compound; system; method; site spin magnetisation (Voronoi-cell integration) [electrons]
silicon-I; Mn interstitial, charge 0, spin 3/2, about C3v symmetry, nucleus: Mn with 10 Si at 2.42 to 2.79 Å, part of the defect and with the most spin; DD-PBE0 on HSE06 geometries; 3.096
4H-silicon carbide; O-O pair (O(C)–O(C)), 4H polytype, charge -1, spin 1/2, on the hexagonal site of C and the hexagonal site of C, about C1 symmetry, nucleus: Si with 1 O at 1.67 Å, 2 C at 1.87 to 1.88 Å and 1 Si at 2.35 Å, 2.92 Å from the atom with the most spin; PBEsol on HSE06 geometries; 0.048